When Ta4W3Mn (P4/mmm) is calculated with r2SCAN, the ε2 at 3 eV excluding the intraband (Drude) term is 18 and the ε2 at 5 eV excluding the intraband (Drude) term is 21.

When Y2Ag7Al3 (P2/m) is calculated with r2SCAN, the ε2 at 3 eV excluding the intraband (Drude) term is 9.4 and the ε2 at 5 eV excluding the intraband (Drude) term is 6.0.

We ran r2SCAN on La2PtZn3 (Pmm2) and found that its ε2 at 0.5 eV excluding the intraband (Drude) term is 134, its ε2 at 0.75 eV excluding the intraband (Drude) term is 71, its ε2 at 1 eV excluding the intraband (Drude) term is 49, its ε2 at 1.25 eV excluding the intraband (Drude) term is 28, its ε2 at 1.5 eV excluding the intraband (Drude) term is 18 and its ε2 at 2 eV excluding the intraband (Drude) term is 10.

When Y2MgAu3Al4 (P-4m2) is calculated with r2SCAN, the ε2 at 3 eV excluding the intraband (Drude) term is 11 and the ε2 at 5 eV excluding the intraband (Drude) term is 6.3.

When CaY2Ir2 (P4/mbm) is calculated with r2SCAN, the ε2 at 3 eV excluding the intraband (Drude) term is 15 and the ε2 at 5 eV excluding the intraband (Drude) term is 7.5.

When SrCa2InO (P4/mmm) is calculated with r²SCAN+rVV10, the ε2 at 3 eV excluding the intraband (Drude) term is 9.1 and the ε2 at 5 eV excluding the intraband (Drude) term is 3.9.

When Y2Ga3Ge2 (C2/m) is calculated with r2SCAN, the ε2 at 0.5 eV excluding the intraband (Drude) term is 57, the ε2 at 0.75 eV excluding the intraband (Drude) term is 45, the ε2 at 1 eV excluding the intraband (Drude) term is 45, the ε2 at 1.25 eV excluding the intraband (Drude) term is 40, the ε2 at 1.5 eV excluding the intraband (Drude) term is 37 and the ε2 at 2 eV excluding the intraband (Drude) term is 29.

We ran r2SCAN on CaNiRu (Imma) and found that its ε2 at 0.5 eV excluding the intraband (Drude) term is 48, its ε2 at 0.75 eV excluding the intraband (Drude) term is 29, its ε2 at 1 eV excluding the intraband (Drude) term is 36, its ε2 at 1.25 eV excluding the intraband (Drude) term is 38, its ε2 at 1.5 eV excluding the intraband (Drude) term is 33 and its ε2 at 2 eV excluding the intraband (Drude) term is 21.

When YPd3Ga2 (P6/mmm) is calculated with r2SCAN, the ε2 at 0.5 eV excluding the intraband (Drude) term is 34, the ε2 at 0.75 eV excluding the intraband (Drude) term is 30, the ε2 at 1 eV excluding the intraband (Drude) term is 29, the ε2 at 1.25 eV excluding the intraband (Drude) term is 23, the ε2 at 1.5 eV excluding the intraband (Drude) term is 16 and the ε2 at 2 eV excluding the intraband (Drude) term is 11.

We ran r2SCAN on ScIn (P4/mmm) and found that its ε2 at 3 eV excluding the intraband (Drude) term is 14 and its ε2 at 5 eV excluding the intraband (Drude) term is 11.

We ran r2SCAN on Cu2TaGe (P4/mmm) and found that its ε2 at 0.5 eV excluding the intraband (Drude) term is 14, its ε2 at 0.75 eV excluding the intraband (Drude) term is 15, its ε2 at 1 eV excluding the intraband (Drude) term is 16, its ε2 at 1.25 eV excluding the intraband (Drude) term is 17, its ε2 at 1.5 eV excluding the intraband (Drude) term is 16 and its ε2 at 2 eV excluding the intraband (Drude) term is 16.

We ran r2SCAN on VWB2 (Amm2) and found that its ε2 at 3 eV excluding the intraband (Drude) term is 13 and its ε2 at 5 eV excluding the intraband (Drude) term is 12.

We ran r2SCAN on Cu3AgIn (C2/m) and found that its ε2 at 0.5 eV excluding the intraband (Drude) term is 121, its ε2 at 0.75 eV excluding the intraband (Drude) term is 79, its ε2 at 1 eV excluding the intraband (Drude) term is 45, its ε2 at 1.25 eV excluding the intraband (Drude) term is 36, its ε2 at 1.5 eV excluding the intraband (Drude) term is 23 and its ε2 at 2 eV excluding the intraband (Drude) term is 12.

When Mn3Co4Ge (I4/mmm) is calculated with r2SCAN, the ε2 at 0.5 eV excluding the intraband (Drude) term is 71, the ε2 at 0.75 eV excluding the intraband (Drude) term is 41, the ε2 at 1 eV excluding the intraband (Drude) term is 24, the ε2 at 1.25 eV excluding the intraband (Drude) term is 17, the ε2 at 1.5 eV excluding the intraband (Drude) term is 12 and the ε2 at 2 eV excluding the intraband (Drude) term is 12.

When SrNi4As2 (R-3m) is calculated with r2SCAN, the ε2 at 0.5 eV excluding the intraband (Drude) term is 45, the ε2 at 0.75 eV excluding the intraband (Drude) term is 33, the ε2 at 1 eV excluding the intraband (Drude) term is 32, the ε2 at 1.25 eV excluding the intraband (Drude) term is 21, the ε2 at 1.5 eV excluding the intraband (Drude) term is 17 and the ε2 at 2 eV excluding the intraband (Drude) term is 13.

We ran r2SCAN on Sr2NiPd3Ge4 (P-4m2) and found that its ε2 at 3 eV excluding the intraband (Drude) term is 5.6 and its ε2 at 5 eV excluding the intraband (Drude) term is 6.9.